r2SCAN on HSE06 geometries gives the Ga_Mg-Hᵢ complex in MgO (charge -1, spin 1/2, about C3v symmetry, nucleus: Mg with 1 H at 1.84 Å and 6 O at 2.11 to 2.25 Å, 2.88 Å from the atom with the most spin, mean of 3 alike) (remark: this charge is never the stable one) a magnesium-25 quadrupole coupling constant eQV_zz/h of -3.61 MHz and an atomic spin population (Voronoi partitioning) of 0.004 electrons.